Simulation summary

Calculations on the reaction O-H* + TiCp2Me2 → O-Ti(C5H5)2Me* + CH4 (first ligand exchange) on hydroxylated anatase TiO₂(001) with 4.7 terminal OH/nm² (cell cross-section 1.28 nm² parallel to the surface) with r2SCAN+rVV10 (remark: this method missed its lab check on barriers) yield an activation energy from the adsorbed state of 0.24 eV, an apparent activation energy (TS relative to the separated reactants) of -0.53 eV, a reverse activation energy from the adsorbed products of 2.05 eV and an overall energy barrier including desorption (largest rise from any state to a later one) of 0.24 eV.
Calculations on cleavage through a sheet of P on Si sites in the (111) plane of Si [Fd-3m] (3.9 P per nm² or 1 per 2 primitive cells of the plane, neutral cell, cut between atomic planes 2.36 Å apart) with PBEsol on rescaled r2SCAN geometries (remark: not checked against measurements; may depend on the slab's thickness; less certain, as the guest may lift the face's reconstruction) yield a change in relaxed work of separation per P atom (bulk-to-surface segregation energy, negative if embrittling) of -1.09 eV, a relative change in relaxed work of separation with respect to the pure crystal of -24.0 % and an ideal work of separation to form two relaxed surfaces of 2.16 J m-2.
With DFT-HSE06, we obtain for missing O atom with N added, near the boundary of amorphous HfO₂ on amorphous SiO₂ (model 2) (1.0 angstroms inside the HfO₂ (amorphous) from interface 1) (remark: one site in one model) a net magnetic moment (spin only) in charge state +5 of 0.00 μB, a nearest-neighbor distance of the N atom, to O, charge state +5 of 1.236 Å and an intrinsic atomic orbital (IAO) partial charge of N in charge state +5 of 0.35 e.
Calculations on substitutional Ta on Ti sites at the (113) twin boundary of C54-TiSi₂ (one solute atom per 0.72 nm², Miller indices for the setting with short a, intermediate b and long c) with DFT-PBEsol (remark: not checked against measurements) yield a segregation energy at the most stable site, relative to a substitutional site in bulk TiSi₂ (negative = favorable segregation) of 0.12 eV.
With DFT-HSE06, we obtain for an Arᵢ center in HfZrO₄ [No. 65] (atoms exchanged with reservoirs of the pure elements) (remark: a lower state may be missing; not checked against measurements) a defect formation energy with EF halfway between the VBM and CBM of 6.50 eV, a defect charge state q (EF at midgap) of 0.00 e and a formation energy at the VBM for charge state 0 of 6.50 eV.
With DFT-PBEsol, we obtain for the band of the Si-O stretch of OH bonded to Hf and Si (one mode per cell) at the reacting site after the step O-HfI3* + NH3 → O-HfI2(NH2)* + HI (earlier: HfI4 binds at O-H and loses I as HI) on Q³ α-cristobalite SiO₂(101) surface (4.9 SiOH nm⁻²) (cell covering 1.6 square nanometres) (remark: not checked against measurements; another conformer than in r2SCAN+rVV10; the product may have lower forms) an infrared intensity per cell for polarization perpendicular to the surface of 69 km/mol.
With DD-PBE0 on HSE06 geometries, we obtain for a Mg_C-Si_C pair in cubic diamond (C) (charge +1, spin 1/2, about Cs symmetry, nucleus: Si with 3 C at 1.82 Å and 1 Mg at 2.23 Å, part of the defect, 2.38 Å from the atom with the most spin) (remark: probably depends on the cell's size; the isotropic part lacks core polarization) an isotropic hyperfine constant a(²⁹Si) of 38.8 MHz and a ²⁹Si anisotropic hyperfine parameter b (with A∥ = a + 2b) of 1.69 MHz.
Calculations on an O atom (bonded to 4 In; 3.43 Å from the defect) at interstitial H (charge -1; as H on metal; nearest metals In at 1.8 Å, In at 2.3 Å, In at 2.5 Å, In at 3.1 Å and In at 3.1 Å) in amorphous In-Zn oxide (In:Zn = 5:1) with DFT-r2SCAN (remark: not checked against measurements; a learned potential made the glass; usually not the lowest form at this charge; includes a lasting rearrangement of the glass; without the cell's charged background, about 0.2 eV higher per unit of positive charge; with the core hole its sign may differ) yield an initial-state oxygen 1s core-electron binding energy minus its mean value in the film without defects of 0.58 eV and an O 1s binding energy shift in the initial-state approximation, relative to the same atom without the defect of 0.22 eV.
With DD-PBE0 on HSE06 geometries, we obtain for Cu on Zn's site next to Mg on Zn's site in wurtzite ZnO [P63mc] (charge 0, spin 1/2, about C1 symmetry, nucleus: O with 4 Zn at 1.97 to 1.98 Å, 4.94 Å from the atom with the most spin) an isotropic hyperfine parameter a for ¹⁷O of -1.32 MHz, an A_dip(¹⁷O) (A∥ = A_iso + 2A_dip) of -0.60 MHz, an oxygen-17 quadrupole coupling constant (QCC) of -0.25 MHz and a Voronoi atomic spin population ρ of 0.003 electrons.
With DFT-PBEsol, we obtain for Zn_6/(2×1)-O/Mo(110) (θ_O = 0.5 ML, O at 3-fold hollow sites) (best structure from the search, no reaction with the substrate) (remark: the same calculation in r2SCAN+rVV10 missed its lab check; a larger cell may hold a lower, longer shape; the flat form isn't level) a cluster binding energy per atom vs. separated adatoms on the surface (positive = bound) of 0.22 eV, a binding energy of one atom to the rest of the adsorbed cluster, relative to an isolated adatom (positive if bound) of 0.31 eV, an E/atom above the bulk metal of 0.32 eV, a mean adsorption energy per atom relative to free atoms (positive = exothermic) of 1.26 eV and an energy required to break up into separate 3- and 3-atom clusters on the surface of -0.11 eV.
Calculations on the band of the symmetric Si-N stretch of NH bonded to two Si (mixed with the skeletal bend at Si bonded to C, N and two O; antisymmetric Si-O stretch of O bonded to C and Si; the higher in wavenumber of 2 such; one mode per cell) at the reacting site after the step N-H* + Si(nPr)(OMe)3 → N-Si(nPr)(OMe)2* + MeOH on NH₂/NH-terminated β-Si₃N₄(0001) (6.0 NH₂ nm⁻², 6.0 NH nm⁻²) (cell covering 1.5 square nanometres) with r2SCAN+rVV10 (remark: such values missed their lab check in r2SCAN+rVV10; the product may have lower forms) yield a harm. freq. of 813 cm^-1.
Calculations on an O atom (bonded to 1 In and 2 Ga; 3.13 Å from the defect) at interstitial H (charge +1; as a hydroxyl; nearest metals Ga at 2.5 Å, In at 2.6 Å, Ga at 2.6 Å, In at 2.6 Å and Ga at 2.7 Å) in amorphous InGaO_x (In/Ga = 1/5) with DFT-r2SCAN (remark: not checked against measurements; a learned potential made the glass; without the cell's charged background, about 0.2 eV higher per unit of positive charge; with the core hole its sign may differ) yield an initial-state oxygen 1s core-electron binding energy minus its mean value in the film without defects of 0.30 eV and an O 1s binding energy shift in the initial-state approximation, relative to the same atom without the defect of 0.03 eV.
With transition-state theory with Eckart tunneling on PBE0-D3(BJ)//ωB97X-D3(BJ), we obtain for the homogeneous gas-phase protolytic reaction between Ga(C₂H₅)₂(OH) and H₂O producing Ga(C₂H₅)(OH)₂ and C₂H₆ (remark: the same calculation in ωB97M-V missed its lab check on rates) a common logarithm of the high-pressure limiting rate coefficient in cm³ molecule⁻¹ s⁻¹ at 100 °C of -19.9, a common logarithm of the high-pressure limiting rate coefficient in cm³ molecule⁻¹ s⁻¹ at 200 °C of -18.6, a common logarithm of the high-pressure limiting rate coefficient in cm³ molecule⁻¹ s⁻¹ at 300 °C of -17.7 and a common logarithm of the high-pressure limiting rate coefficient in cm³ molecule⁻¹ s⁻¹ at 400 °C of -17.0.
With optB88-vdW//rev-vdW-DF2, we obtain for the loss of one H atom from adsorbed CH₃CH₂CH₂CH₃ to the Rh(100) surface, leaving CH₃CH₂CH₂CH₂* and H* (remark: the same calculation in rev-vdW-DF2 missed its lab check) a transition-state energy relative to the adsorbed reactant of 0.58 eV and an ETS relative to the gas-phase reactant of -0.07 eV.
With LAK on r2SCAN geometries, we obtain for an O atom (neighbours In at 2.07 Å (which has 5 O), In at 2.21 Å (6 O), In at 2.26 Å (6 O), In at 2.51 Å (5 O); 2.67 Å from the defect) at an O vacancy (charge 0; the missing O was bonded to 4 In; nearest metals In at 1.4 Å, In at 2.0 Å, In at 2.4 Å, In at 2.5 Å and Zn at 3.3 Å) in amorphous InZnO_x (In/Zn = 1/1) (remark: such values missed their lab check; a learned potential made the glass) an electric quadrupole coupling constant C_Q of the O-17 nucleus of -2.46 MHz and an electric-field-gradient (EFG) asymmetry η of 0.44.
With DFT-r2SCAN, we obtain for Ti substituting for Co at the coincidence interface of Si-terminated CoSi2(111) with Si-terminated 3C-SiC(111) (one solute atom per 1.10 nm², matched at 9:13 surface cells, rotated by 13.9°, SiC strained by 1.5% and 1.5%) (remark: this method missed its lab check; an idealized interface, with no sites tried inside the SiC; may depend strongly on the coverage; includes a transfer of charge that parted faces wouldn't have) a ΔW_sep per solute atom (Rice-Wang), solute on the SiC fracture surface, negative for embrittlement of 0.62 eV and a change in ideal work of separation per unit area on solute segregation, solute remaining on the SiC surface of 0.09 J m-2.
With DFT-r2SCAN, we obtain for Hf on In's site next to a vacancy of O in bixbyite In2O3 [Ia-3] (on the In site with 6 O neighbours at a mean 2.19 Å, net spin 1 μB at charge +2 and 0 μB at charge +1) (remark: the pair isn't bound at some charges) a ΔQ (+2/+1) of 3.56 amu^½ Å and a peak atomic displacement for the +2/+1 charge-state pair of 0.20 Å.
Calculations on Al diffusion along the coincidence interface of Cu(111) with W(110) (matched at 10:8 surface cells, rotated by 5.3°, W strained by -0.3% and -2.3%) with RPBE (remark: the same calculation in r2SCAN missed its lab check; an idealized interface) yield an E(substitutional Al) − E(most stable Al state there) of 0.00 eV and a relative energy of the substitutional Al–vacancy pair on Cu sites, referenced to the most stable Al state there of 0.87 eV.
With r2SCAN with semicore states, we obtain for a Zn atom (bonded to 4 O at 1.93 to 2.03 Å) in amorphous InZnO_x (In/Zn = 1/5) (quenched structure 6, no defects) (remark: such values missed their lab check; a learned potential made the glass) a nuclear quadrupole coupling constant C_Q of ⁶⁷Zn of 11.6 MHz.
Calculations on the product complex of the gas-phase protolysis MoH2(EtCp)2 + N2H4 → MoH2(NH2NH)(EtCp) + EtCpH (singlet; EtCpH: 1-ethylcyclopentadiene) with ωB97X-D3(BJ) yield a distance between the H and C atoms that become bonded in the reaction of 1.10 Å and a Mayer bond order for the hydrogen–carbon bond established in the course of the reaction of 0.91.
Calculations on a Ga atom (bonded to 4 O; 3.56 Å from the defect) at an O vacancy holding one H (charge +1; as H on metal; the missing O was bonded to 2 Ga and 1 Zn; nearest metals Ga at 1.6 Å, Zn at 2.4 Å, Ga at 2.4 Å, Ga at 3.1 Å and Ga at 3.1 Å) in amorphous GaZnO_x (Ga/Zn = 2/1) with LAK on r2SCAN geometries (remark: such values missed their lab check; a learned potential made the glass) yield a gallium-71 quadrupolar coupling C_Q of 26.3 MHz.
Calculations on N trapped at a vacancy of Ir in IrO2 [P42/mnm] with RPBE on rescaled r2SCAN geometries (remark: not checked against measurements) yield a log₁₀(N_vac/N_host) for a trapped N fraction of 0.5 at T = 100 °C of -34.7, a log₁₀(N_vac/N_host) for a trapped N fraction of 0.5 at T = 400 °C of -19.3 and a log₁₀(N_vac/N_host) for a trapped N fraction of 0.5 at T = 800 °C of -12.1.
Calculations on the recoil ejection of F from the surface of amorphous HfO₂ (6.7 OH per nm²) after substitution of F for OH at 3.3 per nm² (9.932 eV primary knock-on atom F, 1.93 Å deeper than the outermost atom, 2 F–Hf bonds to the slab, directed along the normal toward vacuum, 1.19 nm² cell, 0 K, one simulation) with r2SCAN molecular dynamics (remark: the fragment may still share charge with the slab where its flight was stopped; a learned potential made the glass) yield a fluorine height increase Δh at 48.13 fs of 3.50 Å, a fluorine height increase Δh at 58.63 fs of 4.03 Å and a fluorine height increase Δh at 69.13 fs of 4.52 Å.
With ωB97M-V/C-PCM//B3LYP-D4 with no outer waters and a literature proton hydration energy, we obtain for the aqueous half-reaction [As(HPO4)(OH)4]⁻ + 2 e⁻ ⇌ [AsO(PO4)(OH)]³⁻ + 2 H2O (ligand, in any protonation state: phosphate) (remark: the same calculation in ωB97M-V/SMD missed its lab check) an E° vs SHE of -0.33 V.
With r2SCAN on HSE06 geometries, we obtain for a P-for-C substitution adjacent to a vanadium-for-Si substitution in 4H-SiC (4H polytype, charge +1, spin 1/2, on the quasi-cubic site of C and the quasi-cubic site of Si, about Cs symmetry, nucleus: Si with 4 C at 1.86 to 1.89 Å, 3.22 Å from the atom with the most spin, mean of 2 alike) a Voronoi atomic spin population ρ of 0.005 electrons.
With optB88-vdW//rev-vdW-DF2, we obtain for the reaction Rh(Cp)* → Rh(cyclo[CCHCHCHCH])* + H* on Al/Rh-terminated RhAl(110) precovered with 4.9 AlCl per nm² (1.01 nm² of surface per periodic cell) (remark: the same calculation in rev-vdW-DF2 missed its lab check on clean surfaces' barriers; an adsorbed state may be short-lived) a transition-state energy relative to the adsorbed reactant of 1.63 eV and an Ea of the reverse step, with the products adsorbed apart as the reference of 0.61 eV.
Calculations on a neutral Sc atom on Al's site in clean AlN(0001̄)-(2×2) with Al adatoms (cell cross-section 1.00 nm² parallel to the surface) with r2SCAN+rVV10 yield a mean length of the Sc atom's bonds to the host (in an adatom's place) of 2.04 Å, a ⟨d(Sc–host)⟩ for Sc in atomic layer 2 of 2.12 Å, a mean length of the Sc atom's bonds to the host in the fourth atomic layer of 2.05 Å and a mean distance from scandium in the sixth atomic layer to its bonded host neighbours of 2.05 Å.
With HSE06 on r2SCAN+rVV10 geometries, we obtain for beryllium-doped ZrO₂ in the polar Pca2_1 phase, Be on 3.12% of cation sites with compensating V_O on 1.56% of O sites ((111) film, 0% biaxial strain, Zr₃₁BeO₆₃ SQS cell, homogeneous polarization switching with polar and spacer layers interchanged) a calculated bandgap energy (at the transition state) of 5.56 eV.
Calculations on a Ga atom (bonded to 4 O; 2.97 Å from the defect) at an O vacancy holding one H (charge +1; as H on metal; the missing O was bonded to 2 Ga and 1 Zn; nearest metals Ga at 2.1 Å, Zn at 2.3 Å, Ga at 2.4 Å, Ga at 3.0 Å and Zn at 3.2 Å) in amorphous Ga-Zn oxide (Ga:Zn = 1:2) with DFT-r2SCAN (remark: not checked against measurements; a learned potential made the glass; includes a lasting rearrangement of the glass; without the cell's charged background, about 0.2 eV higher per unit of positive charge; with the core hole its sign may differ) yield an initial-state gallium 1s core-electron binding energy minus its mean value in the film without defects of -0.27 eV and a Ga 1s binding energy shift in the initial-state approximation, relative to the same atom without the defect of -0.02 eV.
Calculations on S diffusion along the coherent interface of Ir(111) with Ru(0001) (near-coincidence match 1:1, rotated through 0°, Ru layer strained in plane by 0.5% and 0.5%) with DFT-PBEsol (remark: the same calculation in r2SCAN missed its lab check; an idealized interface) yield an E(substitutional S) − E(most stable S state there) of 0.00 eV, a relative energy of the substitutional S–vacancy pair on Ir sites, referenced to the most stable S state there of 1.20 eV and an E(S interstitial or interstitialcy) − E(most stable S state there) of 2.15 eV.
With rev-vdW-DF2//r2SCAN+rVV10, we obtain for the reaction Cu* + 2 Cl* + 2 PEt3(g) → Cu vacancy + CuCl2(PEt3)2(g) at a top Cu atom (originally bonded to 4 Cl) on CuCl₂(001) slab (simulation cell with a 1.67 nm² cross-section parallel to the surface) (remark: not checked against measurements; a lower magnetic state may exist; its electronic state is in doubt) a ΔE_overall per atom removed of -0.06 eV.
With HISS + transition-state theory with a kT/h prefactor, we obtain for an unsaturated Ge bond with Ge_2Si back-bonds near the SiO₂/Si₀.₂₅Ge₀.₇₅(001) interface, Si₀.₂₅Ge₀.₇₅ being strain-free (0.5 Å into the Si0.25Ge0.75 from interface 2, total charge 0, reaction: Ge-H + HF → Ge-F + H2) (remark: one path at one site in one model; the products have a lower arrangement; not checked against measurements) a zero-point-corrected log10 of the reverse reaction rate in s⁻¹ at 125 °C of -1.9 and a zero-point-corrected log10 of the reverse reaction rate in s⁻¹ at 400 °C of 4.4.